Relaxed structures from a DFT study of interstitial H near the interface of Al2O3 on cation-terminated In0.5Ga0.5As(001)

They can include metastable forms and reference structures, such as a clean host or a free molecule. Learned potentials proposed many of the starting structures, and made any amorphous part.

A periodic cell (Al58As48Ga28H3In28O98, net moment 1 μB), relaxed in r2SCAN:
263
Lattice="11.849 0 0 0 11.7451 0 0.4268 0.5867 31.418" pbc="T T T"
In 6.546 5.634 0.026
In 0.471 0.118 0.064
Ga 9.11 3.142 0.103
O 7.898 10.608 0.13
Ga 2.676 3.32 0.241
In 11.448 6.612 0.275
In 6.151 0.071 0.457
Ga 2.924 9.18 0.866
Ga 8.994 9.286 0.851
As 4.401 4.75 1.512
As 7.666 1.821 1.66
As 10.275 4.72 1.661
As 7.554 7.478 1.744
As 1.698 1.676 1.823
As 1.566 7.475 1.832
As 10.567 10.788 1.887
As 4.443 10.64 2.007
In 0.07 3.227 3.121
In 5.943 3.281 3.078
Ga 9.042 0.377 3.226
Ga 3.129 6.091 3.188
Ga 8.904 6.087 3.243
In 6.021 8.973 3.285
In 0.102 9.124 3.319
Ga 3.027 0.36 3.394
As 1.716 4.643 4.628
As 7.66 10.55 4.62
As 4.484 1.809 4.715
As 10.332 1.848 4.713
As 7.543 4.642 4.689
As 4.357 7.6 4.73
As 10.317 7.583 4.673
As 1.708 10.559 4.79
In 6.061 0.255 6.128
In 0.123 6.135 6.106
Ga 8.98 9.086 6.131
In 11.912 0.32 6.166
Ga 3.062 3.227 6.156
Ga 8.945 3.241 6.178
In 6.001 6.147 6.173
Ga 3.049 9.091 6.224
As 7.614 1.742 7.633
As 1.695 1.766 7.626
As 4.406 4.681 7.639
As 10.355 4.695 7.602
As 1.669 7.609 7.635
As 7.607 7.641 7.615
As 4.444 10.567 7.627
As 10.327 10.557 7.611
Ga 3.06 0.285 9.078
Ga 8.98 0.279 9.092
In 6.012 3.212 9.101
In 11.93 3.219 9.1
Ga 3.044 6.146 9.083
Ga 9.003 6.172 9.054
In 6.009 9.092 9.112
In 11.905 9.079 9.09
As 7.649 4.704 10.518
As 1.669 10.56 10.522
As 4.415 1.745 10.565
As 10.35 1.735 10.572
As 1.669 4.714 10.557
As 4.416 7.582 10.552
As 10.34 7.595 10.579
As 7.614 10.566 10.559
In 6.058 0.32 12.039
Ga 3.04 3.242 11.985
Ga 8.999 3.253 12.009
In 6.08 6.161 12.019
Ga 3 9.046 11.951
Ga 8.952 9.07 12.011
In 11.945 0.257 12.05
In 11.947 6.147 12.09
As 4.389 10.509 13.338
As 4.484 4.654 13.436
As 1.654 1.828 13.469
As 7.648 1.833 13.498
As 7.622 7.628 13.54
As 1.657 7.673 13.549
As 10.32 10.5 13.47
As 10.333 4.686 13.561
Ga 3.055 12 14.728
Ga 3.151 6.17 14.828
Ga 9 0.294 14.888
In 5.978 9.165 14.9
In 6.005 3.214 15.037
In 11.832 3.15 15.073
Ga 9.031 6.202 15.068
In 11.724 8.966 15.078
As 1.974 4.499 16.23
As 1.57 10.691 16.177
As 4.565 1.381 16.298
As 7.476 10.765 16.309
As 4.452 7.612 16.403
As 7.692 4.6 16.529
As 10.395 1.525 16.561
As 10.405 7.424 16.738
Ga 2.828 9.111 17.472
Ga 8.778 9.103 17.484
Ga 3.149 2.763 17.605
In 6.413 6.475 17.744
In 0.506 0.42 18.075
Ga 8.856 2.786 18.063
O 1.521 7.916 18.174
In 1.5 5.877 18.264
In 6.076 12.066 18.294
O 7.355 8.187 18.367
O 1.639 2.147 18.59
O 7.834 1.423 18.942
O 4.337 3.344 18.937
O 2.694 10.025 19.115
O 8.72 10.169 19.144
O 3.32 6.009 19.537
H 9.396 6.14 19.469
O 4.307 0.703 19.607
Al 1.18 8.702 19.705
Al 7.193 9.31 19.734
O 5.668 10.226 19.657
O 0.774 4.67 19.805
Al 4.607 4.837 19.783
O 6.025 5.901 19.765
O 11.393 9.341 19.82
H 9.08 5.77 20.033
O 11.667 11.774 19.987
Al 1.181 2.972 20.087
Al 10.165 10.685 20.125
Al 3.968 10.776 20.125
Al 4.4 2.248 20.58
O 12.055 7.176 20.634
Al 8.027 1.477 20.752
O 11.481 2.542 20.803
O 6.297 2.225 20.895
O 2.415 8.377 20.969
O 9.598 0.539 21.128
O 2.633 2.954 21.095
Al 3.157 6.843 21.068
O 7.225 8.244 21.19
Al 0.51 5.609 21.263
Al 6.247 6.738 21.348
O 4.785 4.055 21.369
Al 11.004 8.445 21.408
O 8.598 3.136 21.459
O 9.594 9.668 21.501
Al 11.44 0.879 21.64
O 3.225 10.674 21.823
Al 10.325 3.335 21.929
Al 6.749 3.704 21.902
O 7.361 11.929 21.916
O 2.187 5.678 22.021
O 4.616 6.929 22.005
O 4.334 1.255 22.188
O 10.98 4.98 22.187
O 6.982 5.456 22.334
O 1.272 0.963 22.389
Al 3.109 4.086 22.455
O 9.909 7.452 22.47
Al 8.488 8.608 22.514
O 0.391 9.168 22.513
Al 2.214 9.302 22.482
Al 6.014 1.101 22.614
Al 9.013 11.483 22.8
Al 2.904 12.157 22.821
O 10.891 11.504 23.077
O 11.036 2.372 23.243
O 6.563 2.714 23.353
Al 10.305 6.075 23.48
O 1.629 3.774 23.609
O 2.916 8.121 23.644
O 4.198 4.755 23.713
O 8.545 9.993 23.714
Al 1.064 2.091 23.796
Al 3.827 6.566 23.839
O 7.62 7.701 23.833
Al 11.862 10.295 23.85
O 8.856 1.185 23.933
Al 7.308 5.998 24.033
O 1.844 10.368 24.106
O 8.989 5.191 24.222
O 6.189 0.477 24.377
O 2.822 1.328 24.361
O 11.784 6.389 24.425
Al 7.359 1.788 24.603
Al 1.204 5.128 24.734
O 5.308 6.815 24.751
Al 10.335 1.676 24.879
Al 8.186 8.947 25.118
Al 2.435 8.999 25.113
O 12.113 1.453 25.226
O 6.841 4.794 25.239
O 11.051 9.57 25.234
Al 5.083 4.652 25.252
O 2.654 5.956 25.258
O 6.369 9.549 25.405
O 9.497 7.572 25.551
Al 8.573 4.147 25.702
Al 11.431 7.79 25.709
O 10.265 3.361 25.773
Al 3.72 1.472 25.887
Al 5.419 8.162 25.912
Al 6.096 11.234 25.851
O 4.669 3.027 25.971
O 7.856 2.53 26.069
O 1.272 8.323 26.22
O 3.754 8.76 26.236
O 9.767 0.5 26.26
O 1.058 4.312 26.309
O 4.59 11.806 26.538
O 8.612 9.7 26.71
Al 10.303 10.513 26.702
Al 0.762 1.053 26.837
O 4.562 5.36 26.909
Al 2.647 5.108 27.026
O 11.168 6.573 27.046
O 2.417 1.496 27.123
Al 11.439 3.668 27.088
Al 9.403 6.656 27.056
O 6.599 7.471 27.09
O 12.118 11.18 27.062
O 6.966 12.056 27.201
O 8.756 5.042 27.251
Al 8.483 1.276 27.361
Al 2.623 8.098 27.61
Al 4.886 3.662 27.744
O 11.569 2.071 27.864
O 1.942 6.453 27.987
Al 7.649 8.834 28.048
Al 5.626 6.331 28.137
O 3.131 3.811 28.209
O 10.841 9.452 28.21
Al 12.13 6.207 28.449
O 4.189 7.555 28.418
O 6.073 9.708 28.447
Al 5.437 12.103 28.358
O 4.937 2.09 28.474
O 8.835 2.662 28.536
O 6.299 4.611 28.475
O 8.887 7.462 28.471
Al 12.228 10.42 28.622
Al 8.045 4.218 28.721
O 11.766 4.497 28.684
O 1.976 9.526 28.694
Al 3.102 1.953 28.761
O 9.256 12.043 28.808
O 3.73 11.9 29.145
Al 10.57 1.417 29.224
Al 5.211 8.564 29.442
Al 10.013 8.475 29.464
O 8.455 9.499 29.53
O 11.453 7.186 29.679
O 11.762 11.776 29.719
O 6.21 7.115 29.75
Al 3.039 10.475 29.769
Al 8.096 11.16 29.79
O 6.539 12.027 29.831
O 1.736 2.134 29.913
Al 0.653 3.539 30.021
O 8.348 4.751 30.433
O 10.907 2.68 30.568
O 4.193 9.381 30.591
H 4.139 3.26 30.684
O 1.504 4.659 31.062
O 10.479 8.819 31.182
O 2.149 10.784 31.251

A periodic cell (Al58As48Ga28H3In28O98, charge -1), relaxed in r2SCAN:
263
Lattice="11.849 0 0 0 11.7451 0 0.4268 0.5867 31.418" pbc="T T T"
In 6.547 5.625 0.032
In 0.466 0.113 0.07
Ga 9.111 3.135 0.108
O 7.892 10.6 0.131
Ga 2.676 3.313 0.242
In 11.448 6.608 0.278
In 6.149 0.07 0.458
Ga 2.922 9.18 0.874
Ga 8.992 9.281 0.852
As 4.399 4.746 1.51
As 7.664 1.819 1.66
As 10.274 4.717 1.661
As 7.551 7.476 1.741
As 1.695 1.674 1.822
As 1.564 7.473 1.833
As 10.562 10.784 1.888
As 4.442 10.641 2.009
In 0.07 3.227 3.124
In 5.94 3.28 3.082
Ga 9.04 0.375 3.228
Ga 3.127 6.088 3.19
Ga 8.902 6.089 3.242
In 6.021 8.972 3.285
In 0.099 9.123 3.323
Ga 3.024 0.361 3.395
As 1.714 4.643 4.626
As 7.657 10.55 4.617
As 4.48 1.809 4.713
As 10.331 1.849 4.708
As 7.539 4.648 4.683
As 4.356 7.599 4.724
As 10.313 7.582 4.671
As 1.706 10.561 4.785
In 6.057 0.255 6.128
In 0.119 6.136 6.109
Ga 8.977 9.088 6.133
In 11.911 0.322 6.168
Ga 3.06 3.228 6.158
Ga 8.945 3.248 6.171
In 5.998 6.149 6.176
Ga 3.048 9.093 6.22
As 1.694 1.769 7.623
As 7.609 1.755 7.613
As 4.403 4.682 7.633
As 10.353 4.695 7.598
As 1.667 7.614 7.623
As 7.604 7.644 7.611
As 4.441 10.566 7.621
As 10.323 10.561 7.603
Ga 3.062 0.288 9.08
Ga 8.974 0.299 9.075
In 6.011 3.214 9.101
In 11.93 3.223 9.106
Ga 3.037 6.151 9.079
Ga 8.997 6.172 9.056
In 6.007 9.096 9.117
In 11.904 9.082 9.085
As 7.644 4.702 10.515
As 4.412 7.579 10.542
As 1.665 10.564 10.51
As 7.603 10.602 10.53
As 4.417 1.749 10.559
As 10.337 1.744 10.56
As 1.669 4.722 10.551
As 10.337 7.6 10.562
Ga 2.997 9.046 11.944
In 11.937 0.266 12.037
Ga 3.045 3.253 11.986
Ga 8.991 3.256 12.027
In 6.061 6.146 12.023
Ga 8.937 9.098 11.965
In 6.059 0.338 12.055
In 11.927 6.139 12.09
As 4.369 10.523 13.323
As 1.628 1.852 13.44
As 10.325 10.488 13.439
As 7.66 1.821 13.518
As 4.503 4.62 13.457
As 1.652 7.665 13.526
As 7.608 7.674 13.464
As 10.298 4.718 13.566
Ga 3.009 12.012 14.704
Ga 3.146 6.157 14.808
In 5.962 9.159 14.867
Ga 9.054 12.019 14.899
In 6.075 3.218 15.132
In 11.791 3.152 15.065
Ga 8.957 6.284 15.054
In 11.732 8.972 15.065
As 1.955 4.494 16.22
As 1.555 10.702 16.175
As 4.521 1.366 16.266
As 7.476 10.72 16.284
As 4.412 7.636 16.378
As 7.726 4.718 16.524
As 10.386 1.556 16.581
As 10.421 7.431 16.712
Ga 8.041 2.115 17.371
Ga 2.796 9.113 17.443
Ga 8.782 9.077 17.486
Ga 3.129 2.75 17.589
In 6.376 6.52 17.696
In 0.456 0.44 18.051
O 1.515 7.907 18.18
In 1.47 5.87 18.253
In 5.992 11.979 18.266
O 7.345 8.19 18.375
O 1.634 2.134 18.593
O 4.325 3.319 18.932
O 7.798 1.16 19.03
O 2.67 10 19.123
O 8.739 10.124 19.157
H 9.363 5.926 19.391
O 3.304 5.986 19.532
O 4.278 0.67 19.624
O 6.005 5.908 19.744
Al 1.208 8.721 19.701
Al 7.193 9.299 19.739
O 5.642 10.186 19.674
O 0.774 4.65 19.806
Al 4.605 4.823 19.76
O 11.411 9.325 19.845
O 11.665 11.757 19.987
Al 1.181 2.954 20.087
H 9.169 5.757 20.09
Al 3.945 10.746 20.137
Al 10.17 10.661 20.131
Al 4.397 2.229 20.57
O 12.059 7.153 20.653
Al 8.028 1.425 20.765
O 11.488 2.518 20.816
O 6.295 2.201 20.907
O 2.417 8.362 20.985
O 2.63 2.933 21.101
Al 3.157 6.824 21.059
O 9.61 0.511 21.165
O 7.226 8.229 21.199
Al 0.517 5.586 21.264
Al 6.243 6.72 21.329
O 4.785 4.046 21.354
Al 11.015 8.421 21.415
O 8.6 3.104 21.453
O 9.606 9.649 21.521
Al 11.442 0.849 21.637
O 3.215 10.658 21.842
Al 10.323 3.307 21.928
Al 6.762 3.681 21.888
O 2.194 5.662 22.029
O 4.615 6.916 22.007
O 7.364 11.907 21.957
O 4.332 1.249 22.196
O 10.987 4.953 22.188
O 6.991 5.44 22.317
O 1.268 0.944 22.4
Al 3.12 4.069 22.447
O 9.908 7.426 22.476
Al 8.491 8.589 22.518
O 0.39 9.145 22.538
Al 2.209 9.282 22.497
Al 6.013 1.099 22.614
Al 9.018 11.465 22.82
Al 2.905 12.152 22.823
O 10.896 11.495 23.115
O 11.034 2.368 23.261
O 6.571 2.711 23.355
Al 10.318 6.046 23.472
O 1.634 3.757 23.613
O 4.202 4.741 23.708
O 2.915 8.105 23.659
O 8.548 9.97 23.729
Al 1.056 2.079 23.798
Al 3.824 6.549 23.821
O 7.615 7.679 23.841
Al 11.863 10.275 23.868
O 8.854 1.168 23.955
Al 7.337 5.967 24.011
O 1.838 10.347 24.13
O 9.003 5.164 24.219
O 6.176 0.479 24.39
O 2.822 1.313 24.369
O 11.785 6.367 24.434
Al 7.355 1.781 24.607
Al 1.208 5.105 24.736
O 5.282 6.793 24.769
Al 10.339 1.658 24.883
Al 8.181 8.923 25.125
Al 2.432 8.979 25.127
O 12.116 1.449 25.238
O 6.847 4.794 25.237
Al 5.083 4.675 25.254
O 2.656 5.931 25.264
O 11.048 9.548 25.252
O 6.361 9.536 25.411
O 9.49 7.553 25.562
Al 8.573 4.133 25.708
Al 11.428 7.768 25.714
O 10.259 3.343 25.788
Al 3.725 1.471 25.887
Al 5.411 8.146 25.915
Al 6.093 11.224 25.853
O 4.667 3.035 25.973
O 7.847 2.52 26.08
O 1.269 8.3 26.233
O 1.055 4.298 26.316
O 3.75 8.749 26.254
O 9.77 12.229 26.273
O 4.592 11.802 26.548
O 8.606 9.683 26.717
Al 10.3 10.496 26.708
Al 0.767 1.041 26.844
O 4.562 5.357 26.925
Al 2.645 5.096 27.028
O 2.421 1.489 27.127
Al 11.439 3.651 27.093
Al 9.398 6.641 27.066
O 11.163 6.557 27.055
O 6.591 7.463 27.1
O 12.122 11.167 27.069
O 6.968 12.04 27.207
O 8.751 5.029 27.257
Al 8.482 1.263 27.364
Al 2.619 8.084 27.623
Al 4.886 3.656 27.742
O 11.572 2.057 27.874
O 1.94 6.438 27.997
Al 5.622 6.323 28.15
Al 7.643 8.821 28.054
O 3.13 3.802 28.213
O 10.837 9.443 28.218
O 4.181 7.545 28.439
Al 5.434 12.095 28.357
O 4.938 2.083 28.474
O 8.837 2.649 28.543
O 6.298 4.601 28.484
Al 12.127 6.193 28.456
O 8.883 7.449 28.48
O 6.071 9.699 28.459
Al 12.225 10.411 28.63
Al 8.044 4.205 28.725
O 11.761 4.483 28.69
O 1.972 9.515 28.706
Al 3.103 1.947 28.763
O 9.251 12.031 28.816
Al 10.565 1.408 29.229
O 3.729 11.894 29.15
Al 10.009 8.465 29.47
Al 5.208 8.557 29.452
O 8.451 9.487 29.536
O 11.449 7.175 29.684
O 11.758 11.767 29.725
O 6.21 7.109 29.759
Al 3.038 10.469 29.775
Al 8.088 11.149 29.792
O 6.535 12.022 29.833
O 1.736 2.124 29.916
Al 0.652 3.527 30.024
O 8.349 4.742 30.435
O 10.907 2.669 30.574
O 4.191 9.378 30.6
H 4.138 3.25 30.685
O 1.505 4.651 31.059
O 10.481 8.815 31.183
O 2.147 10.781 31.256

A periodic cell (Al58As48Ga28H3In28O98, charge -1), relaxed in r2SCAN:
263
Lattice="11.849 0 0 0 11.7451 0 0.4268 0.5867 31.418" pbc="T T T"
In 6.598 5.567 0.004
In 0.456 0.107 0.074
Ga 9.133 3.134 0.105
O 7.914 10.614 0.138
Ga 2.69 3.363 0.305
In 11.409 6.624 0.306
In 6.158 0.071 0.467
Ga 2.911 9.169 0.876
Ga 8.981 9.282 0.905
As 4.342 4.854 1.523
As 7.646 1.851 1.655
As 10.25 4.724 1.683
As 1.672 1.682 1.824
As 7.503 7.514 1.761
As 1.52 7.496 1.852
As 10.55 10.81 1.902
As 4.425 10.649 2.003
In 5.894 3.343 3.025
In 0.055 3.239 3.136
Ga 8.997 0.39 3.229
Ga 3.045 6.086 3.223
Ga 8.86 6.12 3.242
In 6.004 9.001 3.31
In 0.075 9.15 3.336
Ga 3.007 0.376 3.391
As 4.468 1.841 4.695
As 10.298 1.86 4.706
As 1.663 4.647 4.681
As 7.509 4.654 4.677
As 4.317 7.614 4.723
As 10.289 7.599 4.683
As 7.63 10.576 4.651
As 1.696 10.574 4.796
In 6.025 0.29 6.128
In 11.922 6.15 6.13
Ga 8.949 9.097 6.137
In 11.883 0.335 6.152
Ga 3.04 3.227 6.161
Ga 8.911 3.253 6.17
In 5.965 6.161 6.156
Ga 3.032 9.096 6.227
As 1.669 1.767 7.625
As 7.587 1.756 7.637
As 4.388 4.686 7.637
As 10.312 4.703 7.612
As 1.648 7.617 7.638
As 7.576 7.644 7.611
As 4.422 10.579 7.626
As 10.309 10.565 7.607
Ga 3.029 0.281 9.07
Ga 8.962 0.287 9.081
In 5.989 3.223 9.105
In 11.904 3.227 9.084
Ga 3.026 6.151 9.076
Ga 8.959 6.174 9.057
In 5.989 9.101 9.101
In 11.886 9.088 9.086
As 4.382 1.74 10.549
As 1.649 4.716 10.543
As 7.621 4.708 10.538
As 1.646 10.56 10.535
As 7.607 10.562 10.548
As 10.332 1.743 10.573
As 4.401 7.587 10.553
As 10.316 7.598 10.565
Ga 2.978 9.039 11.948
In 6.037 0.317 11.998
In 11.922 0.264 12.05
Ga 3.012 3.235 11.962
Ga 8.977 3.252 12.007
In 6.055 6.168 12.029
Ga 8.946 9.069 12.002
In 11.925 6.15 12.063
As 4.384 10.502 13.32
As 4.45 4.641 13.423
As 1.64 1.829 13.472
As 7.615 1.821 13.476
As 7.639 7.611 13.546
As 1.638 7.657 13.543
As 10.303 10.504 13.481
As 10.334 4.677 13.554
Ga 3.037 11.982 14.707
Ga 3.12 6.143 14.819
Ga 8.975 0.303 14.87
In 5.966 9.137 14.857
In 5.964 3.191 14.997
In 11.813 3.131 15.077
Ga 9.016 6.143 15.072
In 11.744 8.984 15.066
As 1.564 10.711 16.196
As 4.527 1.39 16.294
As 1.925 4.512 16.269
As 7.434 10.765 16.28
As 4.492 7.554 16.364
As 7.662 4.522 16.507
As 10.329 1.528 16.562
As 10.39 7.443 16.726
Ga 2.918 9.115 17.336
Ga 8.731 9.107 17.423
Ga 3.11 2.762 17.611
In 6.435 6.426 17.74
Ga 8.847 2.829 17.995
In 0.4 0.41 18.136
In 6.106 0.373 18.247
O 1.626 7.951 18.169
In 1.451 5.909 18.301
O 7.367 8.157 18.36
O 1.632 2.103 18.621
O 7.839 1.476 18.945
O 4.307 3.344 18.95
H 11.166 8.546 18.898
H 9.591 3.682 19.061
O 2.809 10.063 19.078
O 8.718 10.164 19.132
O 11.492 9.29 19.443
O 4.365 0.719 19.614
O 3.294 6.009 19.551
Al 1.446 8.963 19.576
Al 7.204 9.28 19.715
O 5.711 10.224 19.678
O 0.765 4.626 19.828
Al 4.587 4.842 19.783
O 6.018 5.888 19.778
Al 1.178 2.934 20.102
Al 10.125 10.671 20.14
Al 4.057 10.806 20.138
O 11.74 11.546 20.176
Al 4.399 2.262 20.583
O 11.929 7.093 20.64
Al 8.012 1.483 20.746
O 11.486 2.439 20.807
O 6.294 2.25 20.916
O 2.36 8.374 20.965
O 9.573 0.467 21.127
O 2.617 2.918 21.125
Al 3.12 6.835 21.077
O 7.245 8.213 21.179
Al 0.477 5.555 21.28
O 4.749 4.06 21.375
Al 6.231 6.724 21.354
O 9.723 9.45 21.363
O 8.598 3.089 21.519
Al 11.058 8.289 21.547
Al 11.457 0.806 21.7
O 3.256 10.656 21.821
Al 10.333 3.268 21.93
Al 6.766 3.702 21.931
O 7.351 11.956 21.943
O 2.157 5.668 22.031
O 4.593 6.932 21.998
O 4.334 1.246 22.19
O 10.973 4.906 22.227
O 1.28 0.905 22.441
O 6.963 5.453 22.355
Al 3.105 4.077 22.457
Al 8.52 8.548 22.484
O 0.409 9.186 22.49
Al 2.232 9.303 22.494
Al 6.005 1.121 22.636
O 9.929 7.389 22.589
Al 2.925 12.138 22.837
Al 8.968 11.551 22.858
O 10.845 11.467 23.11
O 11.05 2.31 23.245
O 6.535 2.724 23.385
Al 10.308 5.985 23.546
O 1.64 3.747 23.626
O 2.909 8.099 23.637
O 8.572 9.967 23.625
O 4.196 4.743 23.723
Al 1.09 2.06 23.825
O 7.633 7.693 23.824
Al 3.837 6.551 23.854
Al 11.863 10.286 23.868
O 8.836 1.221 23.97
Al 7.265 6.002 24.065
O 1.848 10.342 24.108
O 8.954 5.155 24.241
O 6.186 0.472 24.387
O 2.842 1.3 24.379
O 11.799 6.339 24.451
Al 7.324 1.804 24.645
O 5.338 6.823 24.725
Al 1.232 5.099 24.759
Al 10.348 1.669 24.904
Al 8.207 8.934 25.086
Al 2.438 8.971 25.118
O 12.127 1.426 25.243
O 11.056 9.539 25.234
Al 5.075 4.596 25.263
O 6.825 4.774 25.258
O 2.671 5.949 25.27
O 6.386 9.538 25.372
O 9.512 7.541 25.551
Al 8.572 4.13 25.714
Al 11.437 7.759 25.726
O 10.281 3.351 25.769
Al 3.729 1.435 25.914
Al 5.434 8.158 25.909
Al 6.099 11.209 25.854
O 4.686 2.982 25.978
O 7.855 2.524 26.104
O 1.277 8.298 26.22
O 3.764 8.74 26.223
O 9.774 12.217 26.248
O 1.084 4.283 26.326
O 4.59 11.76 26.538
O 8.617 9.684 26.681
Al 10.31 10.49 26.717
Al 0.772 1.028 26.861
O 4.576 5.33 26.907
O 2.427 1.472 27.139
Al 11.452 3.653 27.103
Al 2.664 5.087 27.061
Al 9.413 6.638 27.067
O 11.179 6.551 27.065
O 6.616 7.453 27.065
O 12.124 11.151 27.062
O 8.78 5.02 27.246
O 6.973 12.035 27.187
Al 8.497 1.233 27.364
Al 2.63 8.076 27.619
Al 4.913 3.629 27.759
O 11.572 2.05 27.858
O 1.941 6.436 28
Al 7.642 8.82 28.037
Al 5.658 6.309 28.135
O 3.161 3.786 28.221
O 10.836 9.435 28.215
O 4.198 7.531 28.398
O 6.046 9.693 28.407
Al 5.447 12.05 28.371
O 4.952 2.048 28.468
O 8.899 2.613 28.514
O 6.337 4.575 28.455
Al 12.131 6.191 28.485
O 8.887 7.459 28.461
Al 12.226 10.402 28.635
Al 8.092 4.168 28.704
O 11.782 4.474 28.695
O 1.977 9.505 28.689
Al 3.12 1.928 28.785
O 9.269 12.001 28.794
O 3.741 11.869 29.148
Al 10.558 1.418 29.222
Al 5.212 8.541 29.437
Al 9.996 8.467 29.479
O 8.432 9.488 29.515
O 6.231 7.108 29.718
O 11.444 7.186 29.695
O 11.759 11.764 29.711
Al 3.038 10.451 29.776
Al 8.115 11.148 29.811
O 6.554 11.999 29.83
O 1.739 2.106 29.904
Al 0.671 3.516 30.043
O 8.473 4.707 30.353
O 10.931 2.649 30.578
O 4.188 9.352 30.589
H 4.117 3.248 30.733
O 1.511 4.653 31.061
O 10.446 8.823 31.192
O 2.139 10.77 31.243
